DFT results

Crystal & Symmetry & Theory & Remark & Result \\
\hline
Ca4NiSe6 & R-3c & r²SCAN & doubtful & Poisson's ratio νH in the Hill approximation 0.299; vt (polycrystal) 1.898 km/s; θD^el 218.0 K \\
Cs2PdF6 & Fm-3m & PBEsol & - & Poisson's ratio νH in the Hill approximation 0.319; longitudinal wave velocity of the polycrystalline aggregate 2.436 km/s; vt (polycrystal) 1.257 km/s; θD^el 154.8 K \\